compound & symmetry & system & method & remark & result & experiment \\
\hline
Rb2TaSBr5 & I4mm & - & hybrid DFT (HSE06) & - & computed E$_{g}$^dir 2.877 eV & - \\
AuGe4 & Ccce & +1.2% biaxial strain in the (010) plane & DFT (r2SCAN) & - & computed E$_{gap}$ 0.0 eV & - \\
ordered Co$_{3}$Al$_{2.5}$Ga$_{1.5}$ & Pm, monoclinic & ordered Pm structure with 58% unlike-atom pairs & r2SCAN+rVV10 & doubtful: it includes the strain energy of another functional's geometry & ΔH$_{f}$ -0.3 eV atom⁻¹ & - \\
YGe$_{2}$ & I4$_{1}$/amd, tetragonal & biaxial ε$_{∥}$ = +1%, (001) plane & hybrid DFT (HSE06) & - & computed E$_{gap}$ 0.0 eV & unstrained YGe2 (Cc (tetragonal), I41/amd): band gap 0 eV (a metal, no gap) \\
SnPb$_{2}$SrTe$_{4}$ & P4/mmm, tetragonal & - & PET-OMat-S (machine-learned potential) & without LO-TO splitting & top zone-centre optical mode 131 cm⁻¹ & - \\
TiMnCl$_{6}$ & R$\bar{3}$, rhombohedral & +3.38% shear, axes [11$\bar{2}$0] and [0001] & DFT (r2SCAN) & - & magnetic moment per atom 0.6 μ_B/atom & - \\
C$_{6}$H$_{6}$N$_{2}$O$_{2}$Te & P$\bar{1}$, triclinic & pressurized to 1 GPa & HSE06+D3(BJ) & - & effective mass of electrons 2.07 m₀ & - \\
Cd3ZnSeTe3 & P3m1 & - & DFT-LDA & - & lowest photon energy hν with α ≥ 10 μm⁻¹ 2.234 eV; optical reflectivity at a wavelength of 589 nm 29.81 %; real part of the complex refractive index at 589 nm 3.355; k (589 nm) 0.394; real part of the complex refractive index at 193 nm 1.414; k (193 nm) 2.232 & - \\
Sc2TiBiO6 & R3 & - & DFT (PBEsol) & - & largest local spin magnetic moment μ$_{spin}$ 0.295 μ_B & - \\
V$_{2}$TaC$_{2}$ & Cmc2$_{1}$, orthorhombic & - & TPSS & doubtful: it includes the strain energy of another functional's geometry & ΔH$_{f}$ -0.6 eV atom⁻¹ & - \\
YTaGe & P4/nmm & - & PET-MAD-S 1.6 (machine-learned potential) & - & lowest Γ-point phonon frequency excluding acoustic modes (imaginary reported as negative) 103.7 cm⁻¹ & - \\
InSc$_{2}$YAs & P4/mmm, tetragonal & - & WC & - & mean density of states in a window of roughly ±0.2 eV centred on E$_{F}$ 0.520 states/eV per atom & - \\